Simulation summary

With PBEsol, we obtain for a neutral Ga vacancy in rhombohedral ordered Ga0.5Al0.5P [R3m, No. 160] (28-site supercell) an average outward relaxation of the first-neighbor shell around the defect of -0.156 Å and a maximum atomic displacement in the host lattice of 0.167 Å.
Calculations on a Nb-for-Ti substitution in tetragonal PbTiO3 [P4mm, No. 99] (biaxial ε_∥ = +2% on (001), doping level 1/8) with HSEsol (remark: doubtful) yield a total spin magnetic moment of the cell of 0.500 μ_B and a maximum spin magnetic moment on a single atom of 0.074 μ_B.
With rev-vdW-DF2, we obtain for the (110) surface of Li2LuIn [Fm-3m] (9.6 Å film) a density of states within about 0.2 eV of the Fermi energy of 0.662 states/eV per atom.
Calculations on the (010) face of monoclinic LaYO3 [P2_1/m, No. 11] (5.6 Å thick) with LDA yield a theoretical min. direct gap of 2.650 eV.